DFT results

- MgZn3S3Se in P3m1, trigonal: r²SCAN calculated band gap 2.41 eV
- W4S5Se3 in P3m1, trigonal, ε_biax = -0.5% in the (0001) plane: PBE0@PBE calculated band gap 1.84 eV
- In4P3As in Amm2, orthorhombic: WC calculated band gap 0.00 eV
- SiC in R3m, rhombohedral: DFT-LDA calculated band gap 1.44 eV [experiment: SiC (hexagonal, P63mc): band gap 3.26 eV]
- ilmenite TiFeO3, [1-100]–[0001] shear strain: +2.25%: GGA-PBEsol calculated band gap 0.00 eV
- AlTaO4 in P-4m2, tetragonal, using the ScTaO4 cell parameters: GGA-PBEsol calculated band gap 2.57 eV
- Na3As-type Na3P: MS2 calculated band gap 0.90 eV
- beta-Y2Si2O7 in C2/m, monoclinic: HSE06@PBE calculated band gap 6.69 eV
- HfPtSi2 in Pmma, orthorhombic: GGA-PBEsol calculated band gap 0.00 eV
- Re2V2S7Se in Pm, monoclinic: PBE+D3(BJ) calculated band gap 0.00 eV
- ScTaBi2Cl2 in P2/m, monoclinic: DFT-LDA calculated band gap 0.00 eV
- Mo2SSe3 in P-3m1, trigonal: DFT-LDA calculated band gap 0.48 eV